When Ti2BC (space group Amm2) is calculated with r2SCAN (remark: doubtful: the cell and its end members may not have kept one structure), the excess enthalpy over a mechanical mixture of Cmcm TiB and Cmcm TiC is 168.6 meV atom⁻¹.
We ran HSE06 on GeSi4 (space group I-4m2) (at 0.5 GPa) and found that its theoretical smallest direct gap is 1.047 eV.
When CdLa2PbO6 (space group R3) is calculated with r2SCAN (remark: without LO-TO splitting), the highest-frequency Γ mode without LO–TO splitting is 546 1/cm.
We ran rSCAN on Fe3In (space group Pm-3m) and found that its volume per atom is 13.8 Å^3/atom.